Calculated properties

At the MACE-MPA-0 (machine-learned potential) level, a neutral H interstitial (H_i) in ScPdCuSn (F-43m) (relative to the pure elements, supercell of 32 atoms) shows a formation energy E_f of 0.5 eV.

At the MGGAC level, neutral antisite Cl on the Tl sublattice (Cl_Tl) in Tl2PdClBr3 (Amm2) (28-atom supercell) shows a calculated largest gap near E_F of 0.654 eV and a calculated gap between the highest occupied and lowest unoccupied levels of 0.654 eV.

At the HSE06 level, neutral antisite As on the Ga sublattice (As_Ga) (site 2 of 8) in Ga8P5As3 (R3m) (relative to the pure elements, supercell of 48 atoms) (remark: doubtful: it includes the strain energy of another functional's geometry) shows a formation energy E_f of 2.8 eV.

At the HSE06 level, a neutral vacancy on the Mg sublattice (V_Mg) (site 3 of 3) in Mg7Zn (P3m1) (72-site supercell, μ_Mg at the Mg-rich limit) (remark: doubtful: it includes the strain energy of another functional's geometry) shows a formation energy E_f of 0.7 eV.

According to r2SCAN, Hf3Zr13W2P18 (C2) (near configuration) (remark: doubtful) has a pair interaction energy E_int (negative values indicate attraction) of -0.152 eV.

At the PET-OMat-S (machine-learned potential) level, a neutral vacancy on the S sublattice (V_S) in MgHg4STe4 (Imm2) (relative to the pure elements, supercell of 50 atoms) shows a formation energy E_f of 1.3 eV.

At the HSE06 level, the (100) surface plane of Ta7Nb (I4/mmm) (9.3-Å-thick slab) shows a workfunction of 5.0 eV.

At the HISS level, the (100) surface plane of Nb8Co (I4/mmm) (9.6-Å-thick slab) shows a mean density of states in a window of roughly ±0.2 eV centred on E_F of 0.605 states/eV per atom, a spin polarization P close to the Fermi level of 4.08 % and a max. atomic spin moment m_s of 1.894 μB.

According to WC, the (0001) surface plane of Co3Al4 (R-3m) (19.2-Å-thick slab) has a mean density of states in a window of roughly ±0.2 eV centred on E_F of 0.686 states/eV per atom.

At the PBEsol level, the (11-20) surface plane of VNiGa (P63/mmc) (6.2-Å-thick slab) shows a mean density of states in a window of roughly ±0.2 eV centred on E_F of 0.881 states/eV per atom.

According to r²SCAN+rVV10, neutral antisite Co on the Ga sublattice (Co_Ga) in Co3Ga3Ge (R-3m) (relative to the pure elements, supercell of 28 atoms) has a formation energy E_f of 0.5 eV.

At the r2SCAN level, Mg12Zn2InGa3 (P-6) shows a volume per atom of 20 Å³/atom.